Computed values

La3LuSc2O9 [P3m1], -1% biaxial strain in the (0001) plane; DFT (r2SCAN); energy relative to the unstrained cell 2.519 meV/atom; mean in-plane stress, positive in tension -2.679 GPa
corundum-type vanadium(III) oxide [R-3c], under +3.38% shear between [0001] and [11-20]; DFT (PBEsol) (remark: doubtful); energy relative to the unstrained cell 5.570 meV/atom; shear stress 5.544 GPa
Na2O [Fd-3m], +2% biaxial strain in the (111) plane; PET-OMAD-S+D3(BJ) (machine-learned potential); energy relative to the unstrained cell 2.699 meV/atom; mean in-plane stress, positive in tension 0.494 GPa
BaGa4O7 [Pmn21], +0.5% biaxial strain in the (001) plane; SevenNet-l3i5 (machine-learned potential); energy relative to the unstrained cell 0.207 meV/atom; mean in-plane stress, positive in tension 0.443 GPa